Relaxed structures from a DFT study of the gas-phase ligand exchange TaBr5 + SiH(CH3)3 → TaHBr4 + SiBr(CH3)3

They can include metastable forms and fragments. Learned potentials proposed many of the starting structures.

The reactants' complex (5 Br, 3 C, 10 H, 1 Si and 1 Ta atoms, singlet), relaxed in ωB97X-D3(BJ):
20
pbc="F F F"
Ta 2.215 0.58 1.303
Br 1.558 2.923 0.905
Br 2.133 -1.893 1.266
Br 0.638 0.532 3.201
Br 4.263 0.906 2.507
Br 3.106 0.513 -0.997
C -1.655 -1.141 0.834
H -2.547 -1.573 0.353
H -1.984 -0.512 1.674
H -1.046 -1.964 1.236
Si -0.696 -0.155 -0.41
H 0.535 0.35 0.316
C -0.076 -1.164 -1.836
H 0.565 -1.986 -1.486
H -0.931 -1.598 -2.379
H 0.504 -0.548 -2.538
C -1.517 1.433 -0.909
H -2.449 1.23 -1.462
H -0.853 2.027 -1.556
H -1.763 2.039 -0.024
